Simulation summary

| Compound | Functional | Remark | Result |
|---|---|---|---|
| isolated Cu adatom on Cu(111) with in-surface Si at a concentration of 1/4 ML | transition-state theory on r2SCAN+rVV10 | not checked against measurements; the added element's arrangement is assumed | rate per path of hopping in the easiest direction (25 °C) 4.1e+08 s⁻¹; rate per path of hopping in the easiest direction (100 °C) 2.4e+09 s⁻¹; rate per path of hopping in the easiest direction (250 °C) 1.7e+10 s⁻¹; rate per path of hopping in the easiest direction (400 °C) 5.2e+10 s⁻¹ |
| single Ag adatom on unpassivated Ti-terminated TiN(111) | transition-state theory on rev-vdW-DF2 | the same calculation in r2SCAN+rVV10 missed its lab check on barriers; the program warned about an electronic state; only a scale, as the barrier is under 3 kT | rate per path of hopping in the easiest direction (100 °C) 8.4e+10 s⁻¹; rate per path of hopping in the easiest direction (250 °C) 1.7e+11 s⁻¹; rate per path of hopping in the easiest direction (400 °C) 2.6e+11 s⁻¹ |
| lone nickel adatom on Ni(111) | transition-state theory on r2SCAN+rVV10 with RPBE's prefactor | this method missed its lab check on barriers | rate per path of hopping in the easiest direction (25 °C) 5.5e+10 s⁻¹ |
| a single Ru adatom on Mo(110) with Pt in a quarter of its top layer | transition-state theory on r2SCAN+rVV10 | not checked against measurements; the added element's arrangement is assumed | rate per path of hopping in the easiest direction (25 °C) 2.8e-05 s⁻¹; rate per path of hopping in the easiest direction (100 °C) 0.064 s⁻¹; rate per path of hopping in the easiest direction (250 °C) 430 s⁻¹; rate per path of hopping in the easiest direction (400 °C) 57000 s⁻¹ |
| a single Pt adatom on Al(111) | transition-state theory on PBEsol with r2SCAN+rVV10's prefactor | the same calculation in r2SCAN+rVV10 missed its lab check on barriers; only a scale, as the barrier is under 3 kT | rate per path of hopping in the easiest direction (25 °C) 1.8e+11 s⁻¹; rate per path of hopping in the easiest direction (100 °C) 3.1e+11 s⁻¹; rate per path of hopping in the easiest direction (250 °C) 5.6e+11 s⁻¹; rate per path of hopping in the easiest direction (400 °C) 7.8e+11 s⁻¹ |
| single Mo adatom on Ru(0001) with Pd in a quarter of its top layer | transition-state theory on r2SCAN+rVV10 | not checked against measurements; the added element's arrangement is assumed | rate per path of hopping in the easiest direction (25 °C) 5.5e-15 s⁻¹; rate per path of hopping in the easiest direction (100 °C) 1.4e-09 s⁻¹; rate per path of hopping in the easiest direction (250 °C) 0.0019 s⁻¹; rate per path of hopping in the easiest direction (400 °C) 5.0 s⁻¹ |
| isolated Rh adatom on Ta(110) | transition-state theory on PBEsol with r2SCAN+rVV10's prefactor | the same calculation in r2SCAN+rVV10 missed its lab check on barriers | rate per path of hopping in the easiest direction (25 °C) 37 s⁻¹; rate per path of hopping in the easiest direction (100 °C) 5000 s⁻¹; rate per path of hopping in the easiest direction (250 °C) 1.4e+06 s⁻¹; rate per path of hopping in the easiest direction (400 °C) 3e+07 s⁻¹ |
| single Cu adatom on 1L-WSe2 | transition-state theory on PBEsol with r2SCAN+rVV10's prefactor | the same calculation in r2SCAN+rVV10 missed its lab check on barriers | rate per path of hopping in the easiest direction (25 °C) 1.8e+08 s⁻¹; rate per path of hopping in the easiest direction (100 °C) 1.4e+09 s⁻¹; rate per path of hopping in the easiest direction (250 °C) 1.5e+10 s⁻¹; rate per path of hopping in the easiest direction (400 °C) 5.4e+10 s⁻¹ |
| lone rhenium adatom on Re(0001) | transition-state theory on PBEsol with r2SCAN+rVV10's prefactor | the same calculation in r2SCAN+rVV10 missed its lab check on barriers | rate per path of hopping in the easiest direction (25 °C) 7700 s⁻¹; rate per path of hopping in the easiest direction (100 °C) 400000 s⁻¹; rate per path of hopping in the easiest direction (250 °C) 3.5e+07 s⁻¹; rate per path of hopping in the easiest direction (400 °C) 4.2e+08 s⁻¹ |
| a single Au adatom on graphene | transition-state theory on PBEsol with r2SCAN+rVV10's prefactor | the same calculation in r2SCAN+rVV10 missed its lab check on barriers; only a scale, as the barrier is under 3 kT | rate per path of hopping in the easiest direction (25 °C) 1.4e+11 s⁻¹; rate per path of hopping in the easiest direction (100 °C) 1.9e+11 s⁻¹; rate per path of hopping in the easiest direction (250 °C) 2.6e+11 s⁻¹; rate per path of hopping in the easiest direction (400 °C) 3.2e+11 s⁻¹ |
| isolated Ir adatom on Ag(111) | transition-state theory on PBEsol with r2SCAN+rVV10's prefactor | the same calculation in r2SCAN+rVV10 missed its lab check on barriers; only a scale, as the barrier is under 3 kT | rate per path of hopping in the easiest direction (25 °C) 1.1e+12 s⁻¹; rate per path of hopping in the easiest direction (100 °C) 1.2e+12 s⁻¹; rate per path of hopping in the easiest direction (250 °C) 1.3e+12 s⁻¹; rate per path of hopping in the easiest direction (400 °C) 1.4e+12 s⁻¹ |
| isolated Ag adatom on W(110) | transition-state theory on r2SCAN+rVV10 | this method missed its lab check on barriers | rate per path of hopping in the easiest direction (25 °C) 1.2e+08 s⁻¹; rate per path of hopping in the easiest direction (100 °C) 6.3e+08 s⁻¹; rate per path of hopping in the easiest direction (250 °C) 4.3e+09 s⁻¹; rate per path of hopping in the easiest direction (400 °C) 1.2e+10 s⁻¹ |